Crystal  Space group  Theory  Debye temperature Θ_D from the average sound velocity [K]
Sr3AsClBr2  P4/mmm  HSEsol  245.2